Computed values

carborundum in P3m1, #156, (11-20) in-plane biaxial strain of +3%
functional: PET-OMAD-S (machine-learned potential)
min. optical phonon freq. at Γ (imag. as negative): 158.8 cm^-1

lithium aluminum iodide in I-4, #82
functional: Hartree-Fock+SOC
min. optical phonon freq. at Γ (imag. as negative): 23.49 cm^-1

V3B4 in Immm, #71, ε = +2% along [100], all other strain components zero
functional: PBEsol
min. optical phonon freq. at Γ (imag. as negative): 247.2 cm^-1

Nb3B2 in P4/mbm, #127
functional: HSE06
min. optical phonon freq. at Γ (imag. as negative): 198.3 cm^-1

RhCu3Al4 in P4/mmm, #123
functional: HSE06
min. optical phonon freq. at Γ (imag. as negative): 86.59 cm^-1

ScNbP2 in R-3m, #166, cell parameters taken from ScZrP2
functional: MACE-MPA-0 (machine-learned potential)
min. optical phonon freq. at Γ (imag. as negative): 92.15 cm^-1

Rb4AgH5 in R-3m, on the lattice of Rb4KH5
functional: PBEsol
min. optical phonon freq. at Γ (imag. as negative): -550.6 cm^-1
direction-averaged optical dielectric constant: 4.952
static refractive index n(0) averaged over directions: 2.225

osmium tetraphosphide in C222_1, #20, cell parameters taken from FeP4
functional: r2SCAN
min. optical phonon freq. at Γ (imag. as negative): 142.7 cm^-1

o-hafnium(IV) oxide in Pca2_1, #29
functional: PBEsol
min. optical phonon freq. at Γ (imag. as negative): 120.0 cm^-1
lattice thermal conductivity at 300 K, averaged over x, y and z: 11.42 W/mK
average lattice thermal conductivity of the isotopically pure crystal at 300 K: 11.46 W/mK
observed: HfO2 (phase not stated): thermal conductivity 1.1 W/(m K) (298 K)

B2PSb in R3m, +3% biaxial strain in the (0001) plane
functional: r2SCAN
min. optical phonon freq. at Γ (imag. as negative): 155.4 cm^-1
lattice thermal conductivity at 300 K, averaged over x, y and z: 89.69 W/mK
lattice thermal conductivity κ_⊥ (normal to c) at 300 K: 88.34 W/mK
c-axis κ_lat at 300 K: 92.39 W/mK
average lattice thermal conductivity of the isotopically pure crystal at 300 K: 97.95 W/mK

cuprous aluminum tetrabromide in I-4, #82, cell parameters taken from CuAlCl4
functional: HSE06
min. optical phonon freq. at Γ (imag. as negative): 49.31 cm^-1

TiPt2Ni in P4/mmm, #123, cell parameters taken from ZrPt2Ni
functional: SevenNet-l3i5 (machine-learned potential)
min. optical phonon freq. at Γ (imag. as negative): -89.24 cm^-1

WRu2Co in P4/mmm, #123
functional: PET-OMat-S (machine-learned potential)
min. optical phonon freq. at Γ (imag. as negative): 111.8 cm^-1

Ga5P3Sb2 in Imm2, #44
functional: PBEsol
min. optical phonon freq. at Γ (imag. as negative): 45.78 cm^-1
lattice thermal conductivity at 300 K, averaged over x, y and z: 16.51 W/mK
average lattice thermal conductivity of the isotopically pure crystal at 300 K: 16.92 W/mK

hcp Ru in P63/mmc, -3% uniaxial strain along [11-20]
functional: PBEsol
min. optical phonon freq. at Γ (imag. as negative): 196.8 cm^-1

K2SrOsO6 in Fm-3m, #225
functional: r²SCAN+D3(BJ)
min. optical phonon freq. at Γ (imag. as negative): -65.01 cm^-1
n_e − n_o: 0.000

LaBiAl2O6 in Imm2, #44, -3% uniaxial deformation along [100]
functional: r2SCAN
min. optical phonon freq. at Γ (imag. as negative): 64.42 cm^-1

SiGe9 in I-4m2, #119, +0.8% uniaxial deformation along [110]
functional: Tersoff (force field)
min. optical phonon freq. at Γ (imag. as negative): 80.83 cm^-1

NiCuP2 in P-3m1, #164
functional: PBEsol
min. optical phonon freq. at Γ (imag. as negative): 89.10 cm^-1

rhombohedral Sb in R-3m, +3% biaxial strain in the (10-10) plane
functional: HSE12s
min. optical phonon freq. at Γ (imag. as negative): 123.2 cm^-1

MgZnSi2Sb3P in P1, #1, +0.8% uniaxial deformation along [001]
functional: r2SCAN
min. optical phonon freq. at Γ (imag. as negative): 63.47 cm^-1

SnCdSe2 in P6_3mc, #186
functional: r²SCAN+rVV10
min. optical phonon freq. at Γ (imag. as negative): 18.79 cm^-1

EuMn2P2 in P-3m1
functional: PBEsol
min. optical phonon freq. at Γ (imag. as negative): 140.8 cm^-1

stannite copper cadmium germanium selenide
functional: PBEsol
min. optical phonon freq. at Γ (imag. as negative): 44.16 cm^-1

Al3N2As in P3m1, #156, cell parameters taken from Ga3N2As
functional: r2SCAN
min. optical phonon freq. at Γ (imag. as negative): 59.74 cm^-1

Ge4SF6 in R3, #146, pressure: 4.5 GPa
functional: SevenNet-l3i5+D3(BJ) (machine-learned potential)
remark: doubtful: it relaxed to a cell whose proportions differ from the given one's by over 8%
min. optical phonon freq. at Γ (imag. as negative): 66.87 cm^-1

Ba2AuP in R3m
functional: MACE-MPA-0 (machine-learned potential)
min. optical phonon freq. at Γ (imag. as negative): 45.19 cm^-1

Ga5In3N8 in P3m1
functional: PET-OMAD-S (machine-learned potential)
min. optical phonon freq. at Γ (imag. as negative): 40.83 cm^-1

SnSi5 in I-4m2
functional: PBEsol
min. optical phonon freq. at Γ (imag. as negative): 79.67 cm^-1
lattice thermal conductivity at 300 K, averaged over x, y and z: 38.58 W/mK
lattice thermal conductivity κ_⊥ (normal to c) at 300 K: 44.95 W/mK
average lattice thermal conductivity of the isotopically pure crystal at 300 K: 41.65 W/mK

BaRuAs in P4/nmm, #129
functional: MACE-MPA-0 (machine-learned potential)
min. optical phonon freq. at Γ (imag. as negative): 55.63 cm^-1

Ag2InF5 in Immm
functional: r²SCAN+D3(BJ)-ATM
min. optical phonon freq. at Γ (imag. as negative): 61.02 cm^-1
direction-averaged optical dielectric constant: 2.844
static refractive index n(0) averaged over directions: 1.686

MnCo2Al in Fm-3m, #225, (001) in-plane biaxial strain of +0.8%
functional: PBEsol
min. optical phonon freq. at Γ (imag. as negative): 240.6 cm^-1